First-principles data

Within r2SCAN meta-GGA, ZnRu$_{2}$Ge [Fm$\bar{3}$m] is found to have a permittivity at 633 nm (ε1) of 2.2 and a permittivity at 633 nm (ε2) of 5.3.

Within r2SCAN meta-GGA, Co$_{4}$Ca$_{3}$P$_{4}$ [I$\bar{4}$3m] is found to have a permittivity at 633 nm (ε1) of 3.0 and a permittivity at 633 nm (ε2) of 16.

NiCu12Au3 [P4/mmm] was studied in r2SCAN meta-GGA, where its permittivity at 633 nm (ε1) equals -12 and its permittivity at 633 nm (ε2) equals 12.

Zn$_{5}$CuPt$_{6}$ [Immm] was studied in r2SCAN meta-GGA, where its permittivity at 633 nm (ε1) equals -5.3 and its permittivity at 633 nm (ε2) equals 16.

Within r2SCAN meta-GGA, La2PtSn [Amm2] is found to have a permittivity at 633 nm (ε1) of -2.2 and a permittivity at 633 nm (ε2) of 18.

Ga$_{2}$Pd$_{3}$Y$_{3}$ [Cmcm] was studied in r2SCAN meta-GGA, where its permittivity at 633 nm (ε1) equals -12 and its permittivity at 633 nm (ε2) equals 15.

Within r2SCAN meta-GGA, Pd$_{3}$BaAsP [Cmcm] is found to have a permittivity at 633 nm (ε1) of 4.2 and a permittivity at 633 nm (ε2) of 13.

Ca2Rh3AlSi4 [P-4m2] was studied in r2SCAN meta-GGA, where its permittivity at 633 nm (ε1) equals -9.4 and its permittivity at 633 nm (ε2) equals 10.

Within r2SCAN meta-GGA, Ni$_{2}$ScLaSi$_{4}$ [Amm2] is found to have a permittivity at 633 nm (ε1) of 3.4 and a permittivity at 633 nm (ε2) of 19.

Within r2SCAN meta-GGA, La$_{4}$P$_{3}$O$_{4}$ [Amm2] is found to have a permittivity at 633 nm (ε1) of 4.9 and a permittivity at 633 nm (ε2) of 1.4.

Within r2SCAN meta-GGA, ZnCuHf$_{2}$ [Amm2] is found to have a permittivity at 633 nm (ε1) of -3.8 and a permittivity at 633 nm (ε2) of 14.

Within r2SCAN+rVV10, InSb$_{3}$ [P4/nmm] is found to have a permittivity at 633 nm (ε1) of -6.9 and a permittivity at 633 nm (ε2) of 27.